Simulation summary

a-Si3N4 surface bearing 4.3 NH2 groups and 4.3 NH groups per nm², reaction N-H* + PH2(tBu) → N-PH(tBu)* + H2 (PH2(tBu) = (tert-butyl)phosphine), 1.16 nm² cell, gas at 10 Pa
functional: transition-state theory on HSE06-D3(BJ)//r2SCAN+rVV10
remark: r2SCAN+rVV10 missed its lab check on sticking probabilities; its edge-sharing tetrahedra may be unusually reactive; one patch of a glass that a learned potential made; the slab has a lower form; with estimated vibrations
lg(r_net / s⁻¹) per site, competing pathways excluded, T = 150 °C: -20.9
lg(r_net / s⁻¹) per site, competing pathways excluded, T = 250 °C: -17.2
lg(r_net / s⁻¹) per site, competing pathways excluded, T = 350 °C: -14.6
lg(r_net / s⁻¹) per site, competing pathways excluded, T = 450 °C: -12.7

H interstitial near the SiO2–Si(110) interface, 5.2 Å into the amorphous SiO2 from interface 2, bonded to 1 O at charge +1, bonded to 1 Si at charge -1, Fermi level at the VBM of Si, against H2 molecules
functional: HISS
remark: one site in one model; not checked against measurements
ΔEf, charge state +1: 0.61 eV
ΔEf, charge state -1: 3.37 eV

lone copper adatom at an A step on Cu(111) whose edge has ruthenium in every second site
functional: transition-state theory on RPBE with PBEsol's prefactor
remark: the same calculation in r2SCAN+rVV10 missed its lab check on barriers; the added element's arrangement is assumed
per-path rate constant for adatom hopping on the terrace at 25 °C: 6.6e+10 s⁻¹

polar Pca2₁ phase of ZrO2 with 6.25 cat.% Sc and 6.25 cat.% Nb, stress-free, one quasi-random Zr28Sc2Nb2O64 cell
functional: LDA
remark: not checked against measurements
average high-frequency dielectric constant ε∞: 5.59